{"compound": "B₂CN₂", "space_group": "R3m, rhombohedral", "method": "AFQMC on cohesion (with the RPA's size correction)", "E_coh (AFQMC) [eV/atom]": 6.85, "fraction of the cohesive energy due to electron correlation [%]": 31}
{"compound": "Li2BeTeBr2", "space_group": "R3m", "method": "AFQMC on cohesion (with the RPA's size correction)", "E_coh (AFQMC) [eV/atom]": 3.32, "fraction of the cohesive energy due to electron correlation [%]": 28}
{"compound": "K₂Sn(NH₂)₆", "space_group": "R-3, rhombohedral", "method": "AFQMC on cohesion (with the RPA's size correction)", "E_coh (AFQMC) [eV/atom]": 3.33, "fraction of the cohesive energy due to electron correlation [%]": 39}
{"compound": "RbKO", "space_group": "F-43m, cubic", "method": "AFQMC on cohesion (with the RPA's size correction)", "E_coh (AFQMC) [eV/atom]": 2.59, "fraction of the cohesive energy due to electron correlation [%]": 61}